Computed values

α-cristobalite SiO2(101) with 4.9 single silanols per nm², band of the Si-O stretch of OH bonded to Si (mixed with the bend of OH bonded to Si; motion of the slab's own bonds; the lower in wavenumber of 2 such; one mode per cell) at the reacting site after the step O-H* + MoOCl4 → O-MoOCl3* + HCl, 1.6 nm² cell by PBEsol (remark: not checked against measurements; the product may have lower forms; less sure, as it couples to atoms that were held; rough, from few k-points) => absolute IR intensity A per cell (E ∥ surface, both directions summed) 630 km/mol
chlorine-terminated Si(001) 2×1 surface, band of the symmetric Ge-H stretch of GeH3 bonded to Ge (one mode per cell) at the reacting site after the step GeH4(g) + Cl* → GeH3* + HCl(g) (at a surface Ge atom next to Si), in-plane cell area of 2.4 nm² by rev-vdW-DF2 (remark: not checked against measurements; the product may have lower forms) => absolute IR intensity A per cell (E-field perpendicular to the surface) 15 km/mol
bare β-Si3N4(0001), band of the twist of CH2 bonded to C and N (mixed with the wag of CH2 bonded to C and N; the higher in wavenumber of 2 such; 3 modes per cell) at the reacting site after the step Hf(NEtMe)4 → Hf(NEtMe)3* + NEtMe*, 1.5 nm² cell by rev-vdW-DF2 (remark: not checked against measurements; the product may have lower forms) => absolute IR intensity A per cell (E-field perpendicular to the surface) 0.9 km/mol
hydroxylated (0001) surface of α-Al$_2$O$_3$ at a bridging OH coverage of 15.3 nm⁻², band of the O-H stretch of weakly hydrogen-bonded OH bonded to two Al (mixed with the O-H stretch of hydrogen-bonded OH bonded to two Al; one mode per cell) at the reacting site after the step O-H* + MoF6 → O-MoF5* + HF, in-plane cell area of 1.4 nm² by PBEsol (remark: not checked against measurements; the product may have lower forms) => absolute IR intensity A per cell (E-field perpendicular to the surface) 15 km/mol
AlN(0001) with 0.75 ML OH and 0.25 ML H$_2$O on the top-layer Al atoms, band of the O-H stretch of OH bonded to Al (2 modes per cell), in-plane cell area of 1.0 nm² by PBEsol (remark: not checked against measurements; the slab has an unscreened polarization field) => absolute IR intensity A per cell (E-field perpendicular to the surface) 16 km/mol
H-terminated Si$_{0.5}$Ge$_{0.5}$(100)-(2×1) (one H per dimer atom), band of the antisymmetric N-C stretch of CH3 bonded to N (mixed with the skeletal bend at Hf bonded to three N and Si; rock of CH3 bonded to N; 3 modes per cell) at the reacting site after the step Si-H* + Hf(NMe2)4 → Si-Hf(NMe2)3* + HNMe2, in-plane cell area of 1.2 nm² by r2SCAN+rVV10 (remark: not checked against measurements; this method's intensities are noisy on Si and Ge, and weak ones by twofold or more; one random arrangement of the alloy; the product may have lower forms) => absolute IR intensity A per cell (E-field perpendicular to the surface) 20 km/mol
dimerized Ge(100) slab (2×1 reconstruction, one terminal H per dimer atom), band of the bend of GeH bonded to three Ge (10 modes per cell) at the reacting site before the step Ge-H* + Hf(NEtMe)4 → Ge-Hf(NEtMe)3* + HNEtMe, in-plane cell area of 1.3 nm² by PBEsol (remark: not checked against measurements) => absolute IR intensity A per cell (E-field perpendicular to the surface) 0.9 km/mol